First-principles data

crystal, space group, system, method, remark, result
Pt4NiCu5, "P4/mmm, No. 123", -, LDA, -, density of states within about 0.2 eV of the Fermi level 1.067 states/eV per atom; spin polarisation near the Fermi level -18.18 %; largest spin moment on one atom 0.279 μB
RuZn, "Pm-3m, No. 221", -, GGA-PBEsol, -, volume 13.2 Å³/atom
La3AgO6, P2/m, -, PBEsol0, -, calculated band gap 3.14 eV
Mg2Co5O7, "Imm2, No. 44", -, PET-OMat-S (machine-learned potential), -, shear modulus (Hill average) 37.68 GPa; Young's modulus (Hill average) 102.4 GPa; Poisson's ratio (Hill average) 0.358; longitudinal speed of sound in a polycrystal 6.235 km/s; transverse speed of sound in a polycrystal 2.929 km/s; elastic Debye temperature 425.3 K
Sn2Ge5Si, "Pmm2, No. 25", -, r²SCAN, -, volume 25.4 Å³/atom
Ca2MgNi4Al3, "P-4m2, No. 115", +1.6% uniaxial strain along [001], vdW-DF2, doubtful, density of states within about 0.2 eV of the Fermi level 0.603 states/eV per atom
Cs3RbRhO4, "Cm, No. 8", +5.4% shear strain between [010] and [100], GGA-PBEsol, -, largest spin moment on one atom 1.525 μB; energy relative to the unstrained cell 2.260 meV/atom; shear stress 0.574 GPa
VMn2Si, "P4/mmm, No. 123", -, TM, -, volume 11.2 Å³/atom